Calculated properties

| Formula | Space group | Case | Method | Remark | Result |
|---|---|---|---|---|---|
| hcp potassium | - | - | PBE | without LO-TO splitting | maximum zone-center phonon frequency (no LO-TO splitting) 74 cm-1 |
| orthorhombic HfTi$_{3}$O$_{8}$ | C222 | uniaxial [100] strain of +2.25%, laterally clamped | SevenNet-l3i5 (machine-learned potential) | - | elastic strain energy 5.131 meV per atom; uniaxial normal stress (compression negative) 5.829 GPa |